Within r2SCAN+rVV10, 2H-SSeW is found to have a hole mass (harmonic mean over directions) of 0.740 m_e.
A sheet of Ga2SeTe (P3m1) (number of layers: 4) was studied in PBE+D4, where its hole mass (harmonic mean over directions) equals 1.562 m_e.